Calculated properties

InPO4 (I-4) / GGA-PBEsol (remark: without LO-TO splitting) / maximum zone-center phonon frequency (no LO-TO splitting): 1012 cm⁻¹